First-principles data

Within r2SCAN with semicore states, an In atom (bonded to 5 O at 2.06 to 2.19 Å) (the higher in coupling of 2 such) in a-In–Ga–Zn–O with cation ratio In:Ga:Zn = 4:1:1 (defect-free quenched configuration #1) (remark: such values missed their lab check, which had only other elements; a learned potential made the glass) is found to have a ¹¹⁵In nuclear quadrupole coupling constant (C_Q) of 250 MHz. Within HSE06 on r2SCAN geometries, an In atom (bonded to 6 O; 3.76 Å from the defect) at an O vacancy holding one H (charge -1; as H on metal; the missing O was bonded to 3 In and 1 Zn; nearest metals In at 1.7 Å, In at 2.3 Å, In at 2.5 Å, In at 2.5 Å and Zn at 3.5 Å) in amorphous In-Zn oxide (In:Zn = 1:1) (remark: such values missed their lab check, which had only other elements; a learned potential made the glass; it may ionize in a larger cell; metals trap two of the electrons, and in HSE06 such forms are almost never as stable as charge +1) is found to have a ¹¹⁵In nuclear quadrupole coupling constant (C_Q) of 248 MHz.